a-InGaZnO4 (low density, 4.75 g/cc), O atom (bonded to 1 In, 1 Ga and 1 Zn at 1.84 to 2.09 Å) (the lower in coupling of 2 such), pristine, quenched model 2 | HSE06 on r2SCAN geometries (remark: such values missed their lab check; a learned potential made the glass) | C_Q(¹⁷O) -3.66 MHz